Simulation summary

With DD-PBE0 on HSE06 geometries, we obtain for Ga on Mg's site next to a vacancy of O in MgO [Fm-3m] (charge 0, spin 1/2, about C4v symmetry, nucleus: Mg with 6 O at 2.03 to 2.12 Å, 4.25 Å from the atom with the most spin, mean of 4 alike) a ²⁵Mg NQCC of -4.17 MHz and a spin-up minus spin-down electron count in the atom's Voronoi cell of 0.004 electrons.
Calculations on the reaction Mo(CH2CHCH2)Cp(CO)2* → Mo(CH2CHCH2)Cp(CO)* + CO* on Mo(321) precovered with 10.8 O per nm² (1.67 nm² cell) with rev-vdW-DF2 (remark: this method missed its lab check on clean surfaces' barriers; an adsorbed state may be short-lived; it may split as it lands; the barrier may be far too high, as the path may not begin at the reactant's lowest pose; the saddle has no imaginary mode on a rigid slab) yield an activation energy from the adsorbed reactant of 1.35 eV.
Calculations on an O atom (bonded to 2 Ga and 1 Zn; 3.90 Å from the defect) at an O vacancy holding one H (charge +1; as H on metal; the missing O was bonded to 2 Ga and 1 Zn; nearest metals Ga at 1.9 Å, Zn at 2.0 Å, Ga at 2.5 Å, Ga at 2.5 Å and Zn at 3.5 Å) in amorphous Ga-Zn oxide (Ga:Zn = 2:1) with HSE06 on r2SCAN geometries (remark: such values missed their lab check; a learned potential made the glass; includes a lasting rearrangement of the glass) yield a ¹⁷O quadrupolar coupling constant C_Q of 5.52 MHz.
Calculations on the etch step *Zr + *OH + HBr(g) → *Zr-Br + H2O(g) (HBr turning OH into H2O; once the site has reacted with 1 HBr) on ZrO₂(001) (monoclinic, clean surface) (supercell cross-section 1.07 nm²) with r2SCAN+rVV10 (remark: the surface is metastable, as it has a lower form) yield a vibrational zero-point correction to ΔE_ads of the unreacted molecule of 0.04 eV.
Calculations on MgZnO₂ (Pmc21) with 6.25% of the Mg sites occupied by Sb (1.3×10²¹ cm⁻³) (ordered alloy, neutral dopant supercell, cell not relaxed after doping (undoped r2SCAN lattice), m site, no spin-orbit) with TASK on r2SCAN geometries (remark: the same calculation in HSE06 missed its lab check; another form is close in energy, and other methods may prefer it; the Fermi level is uncertain) yield a Fermi level position above the VBM of 4.533 eV and a blue shift of the absorption edge of 0.766 eV.
Calculations on Au replacing Ta in Ta₅N₆ [P6₃/mcm] (lowest-energy inequivalent site) with r2SCAN (remark: not checked against measurements; the ideal crystal is unstable in this method) yield a dissolution energy of Au with elemental bulk Au and Ta as reference states of 5.41 eV.
With r2SCAN ΔSCF on HSE06 geometries, we obtain for a Zr atom (bonded to 7 O at 2.08 to 2.23 Å; 2.2 Å from the defect's centre; 4.0 Å into the amorphous ZrO2 from the interface) at an O vacancy (charge +2; 4.1 Å into the amorphous ZrO2 from the interface) in a stack of a-ZrO₂ on a-Al₂O₃ (remark: atoms' shifts narrowly missed their lab check; one small model of the interface; includes a wider rearrangement of the stack) a Zr 3d core-electron binding energy shift (ΔCEBE), zeroed at the interior average of the amorphous ZrO₂ film without the defect of 0.47 eV.
With r2SCAN, we obtain for titanium segregated at the Cu(111)∥Al-terminated wz-AlN(0001) coincidence interface (interfacial solute density of one atom per 0.72 nm², 13:9 surface cells in coincidence at 13.9°, AlN side strained by -2.2% and -2.2%) (remark: not checked against measurements; an idealized interface, with no sites tried inside the AlN; the conductor would break within itself first) a solute free-surface segregation energy, Cu fracture surface vs bulk Cu substitutional site (negative if favourable) of -0.19 eV.
Calculations on the ligand transfer F* + Al(C2H5)3 → C2H5* + AlF(C2H5)2, which hands C2H5 to a top Hf atom (originally bonded to 5 F and 1 O) on amorphous HfO2 with 6.7 F per nm² (1.19 nm² cell) with ωB97M-V//r2SCAN+rVV10 (remark: r2SCAN+rVV10 missed its lab check on barriers; a higher saddle may lie on the way; a lower path may exist; a more strongly bound state lies off this path; one patch of a glass that a learned potential made; the barrier may be largely the molecule's release from another site; the surface is metastable, as it has a lower form) yield an Ea,overall (largest rise from any state to a later one, incl. desorption) of 1.96 eV.
With PBEsol, we obtain for Hf₀.₅Zr₀.₅O₂ in the tetragonal P42/nmc structure with Lu replacing 6.25% of the cations, charge-balanced by vacancies on 1.56% of the O sites (εxx = εyy = +2% referred to the polar phase's (111) plane, this phase's own lowest-energy orientation, one SQS realization, Hf₁₅Zr₁₅Lu₂O₆₃) (remark: the same calculation in r2SCAN+rVV10 missed its lab check; the tetragonal cell is distorted, and is tetragonal only on average) a relative energy with respect to the ferroelectric Pca2_1 film of 8.7 meV per formula unit.
With r2SCAN, we obtain for an O atom (bonded to 4 In; 3.75 Å from the defect) at interstitial H (charge -1; as a hydroxyl; nearest metals In at 2.5 Å, In at 2.7 Å, In at 2.8 Å, In at 3.2 Å and In at 3.3 Å) in a-In–Ga–Zn–O with cation ratio In:Ga:Zn = 4:1:1 (remark: such values missed their lab check; a learned potential made the glass; metals trap two of the electrons, and in HSE06 such forms are almost never as stable as charge +1; includes a lasting rearrangement of the glass) a ¹⁷O quadrupolar coupling constant C_Q of 1.23 MHz and a η (EFG) of 0.75.
Calculations on an ordered monolayer of the phosphonic acid C6H7O3P (R-PO(OH)2 → RPO3H* + ½ H2, R = phenyl) on clean Al(111) (grafting density 4.15 molecules/nm², 2 per simulation cell) with rev-vdW-DF2 (remark: not checked against measurements) yield a substrate workfunction (WF) before SAM deposition of 4.23 eV.
Calculations on Br bound to the Ta vacancy in TaC [Fm3̄m] (Br environment: 5 Ta + 9 C, off-lattice host C) with r2SCAN yield a lowest of the three local vibrational mode energies of Br (host atoms fixed) of 20 meV, a second-lowest of the three local vibrational mode energies of Br (host atoms fixed) of 33 meV and a highest of the three localised-mode energies of bromine (frozen host) of 33 meV.
With r2SCAN+rVV10, we obtain for Nd-substituted polar orthorhombic HfO₂ with Nd on 6.25% of cation sites and 1.56% of the O sites vacant to compensate it (uniform switching through the tetragonal structure, (111) film, ε_biax = -2%, one quasirandom Hf₃₀Nd₂O₆₃ cell) (remark: 4f levels left out) a cell volume per cation at the saddle point of 33.43 Å3 and a theoretical Eg (at the transition state) of 4.09 eV.
With r2SCAN on HSE06 geometries, we obtain for F on O's site next to P on Si's site in Si2N2O [Cmc21] (charge +1, spin 1/2, about C1 symmetry, nucleus: O with 2 Si at 1.61 to 1.63 Å, 4.11 Å from the atom with the most spin) an eQV_zz/h at the ¹⁷O nucleus of -5.29 MHz and a spin-up minus spin-down electron count in the atom's Voronoi cell of 0.007 electrons.
With r2SCAN, we obtain for a vacancy of Sr next to interstitial H in tetragonal SrTiO3 [I4/mcm] (charge -1, Cs symmetry, local vibrational mode: the 2nd highest of 2, a bend or wag of H across its bond to O) (remark: the perfect host has unstable modes in r2SCAN) a ¹⁶O → ¹⁸O isotope shift of the harmonic frequency for an O atom 0.97 Å from the defect H atom of -3.7 1/cm.